compound & case & theory & remark & quadrupole coupling C_Q of ¹⁷O [MHz] & field-gradient asymmetry η \\
\hline
glassy In$_2$O$_3$ & O atom (bonded to 4 In; 2.90 Å from the defect) at interstitial H (charge -1; as a hydroxyl; nearest metals In at 2.5 Å, In at 2.6 Å, In at 2.8 Å, In at 2.9 Å and In at 3.0 Å) & r2SCAN & such values missed their lab check; a learned potential made the glass; it may ionize in a larger cell; metals trap two of the electrons, and in HSE06 such forms are almost never as stable as charge +1; includes a lasting rearrangement of the glass; the sign means little, as η is near 1 & -1.92 & 0.98 \\